Calculated properties

Compound	System	Theory	Remark	Computed mean energy of the majority-spin Bi s level in the gap (above the valence band edge) [eV]	Computed bottom of the majority-spin Bi s level in the gap (above the valence band edge) [eV]	Computed top of the majority-spin Bi s level in the gap (above the valence band edge) [eV]	Filling of the majority-spin Bi s level in the gap [%]	Share on Bi of the majority-spin Bi s level in the gap [%]
bulk SnO2 (P42/mnm) in which Bi substitutes for 6.25 mol% of the Sn (dopant density 1.7×10²¹ cm⁻³)	periodically doped with neutral impurities, r2SCAN cell parameters from before doping, excluding SOC	HSE06 on r²SCAN geometries	not checked against measurements	1.87	1.80	1.95	100	33